ZrMo2O8 (C2/m), Sc substituting for Zr, 1 in 4 by DD-r2SCANH -> total spin magnetic moment of the cell 1 μB, maximum spin magnetic moment on a single atom 0.178 μB
InZn2AgSc4 (R-3m) by DFT-HSE06 -> density of states within about 0.4 eV of the Fermi energy 0.539 states/eV per atom
Sb3TeSe (P2/m) by PET-MAD-S 1.6 (machine-learned potential) (remark: doubtful: it relaxed to a cell whose proportions differ from the given one's by over 8%) -> polycrystalline shear modulus in the Voigt-Reuss-Hill approximation 16.58 GPa, E_VRH 44.07 GPa, highest Γ-point phonon frequency of the simulation cell 162.8 cm-1, mixing enthalpy with respect to R-3m Sb3Te2 and R-3m Sb3Se2 5.066 meV atom⁻¹, ν_VRH 0.329, v_L (polycrystal) 3.205 km s⁻¹
SnTe2 (Pa-3) by DFT-HSE06 -> calculated band gap 0.0 eV
Zn3Sr2Ba2F14 (P3) by DFT-r2SCAN -> atomic volume 14 Å³ per atom
Ru3WSi2 (P4/mmm), (101) face, 11.0 Å thick by rev-vdW-DF2 -> workfunction 4.6 eV
Ga4Zn4Y3 (C2/m) by DFT-PBEsol -> density of states within about 0.4 eV of the Fermi energy 0.276 states/eV per atom
Ti2Cr2AlGa11 (Fmm2) by DFT-r2SCAN (remark: doubtful: it includes the strain energy of another functional's geometry) -> formation energy from the elements -0.2 eV/atom
Zr2Ni2Sb, (100) film, about 10 Å thick (on the ordered crystal's own axes), with Au for the outermost Ni by rMS-RPBEl -> workfunction 4.0 eV
Al2RhLa, thin film exposing the (001) face, thickness t ≈ 11 Å (ordered-cell indices) by DFT-HSE06 -> workfunction 3.9 eV
ZnMgS2 (Pnma), (010) face, 7.3 Å thick by DFT (LDA) (remark: doubtful: it includes the strain energy of another functional's geometry) -> surface energy σ 0.7 J m⁻²
V8Ta3Hf (P3m1) by DFT-r2SCAN -> formation energy from the elements -0.1 eV/atom
monoclinic RuP4, (010) face, 4.7 Å thick by DFT-PBEsol -> surface energy σ 1.6 J m⁻²
AuCrSe4 (P2/m), Au_Se^{0} defect (next to 2 Cr and 1 Se), supercell size: 24 atoms by DFT-r2SCAN -> average displacement of first-nearest-neighbor atoms away from the defect site -0.014 Å, maximum host-atom displacement 0.207 Å
Pd3Co4FeB8 (P1) by PET-OMat-S (machine-learned potential) -> formation energy from the elements -0.1 eV/atom
ZrS (P4/nmm), Br substituting for S, 1 in 16 by DFT-r2SCAN -> density of states within about 0.4 eV of the Fermi energy 0.549 states/eV per atom
Mo4W2Nb (I4mm) by HISS -> density of states within about 0.2 eV of the Fermi energy 0.262 states/eV per atom
Pd3Au4Mn2 (C2/m) by DFT-HSE06 (remark: not the ground state) -> calculated band gap 0.0 eV
Ir3Ti4 (P63/m), (0001) face, 11.0 Å thick by PET-OMAD-S (machine-learned potential) -> surface energy σ 2.3 J m⁻²
NbNi4Al5 (P4/mmm), neutral Al vacancy (site 3 of 3), 40-atom cell, from the pure elements by DFT-r2SCAN -> formation energy E_f 2.9 eV
Ga2SiSe (I-42d), (110) face, 4.0 Å thick by PET-OMat-S (machine-learned potential) -> surface energy σ 0.5 J m⁻²
beta-PbO2 (P42/mnm), Cl_O defect, 1 of 16 replaced by LAK (remark: doubtful: it includes the strain energy of another functional's geometry) -> substitution energy E_sub 0.6 eV
D024 TiPt3 (P63/mmc), Cu substituting for Ti (site 2 of 2), 1 in 8 by DFT-HSE06 (remark: doubtful: it includes the strain energy of another functional's geometry) -> substitution energy E_sub 3.1 eV
CaBa2S3 (Immm) by sX-LDA -> calculated band gap 2.7 eV